Calculated properties

delafossite CuRhO2 (space group R-3m), +1.6% uniaxial strain along [1-100] by GLLB-SC (remark: doubtful) -> electron effective mass 0.58 m_0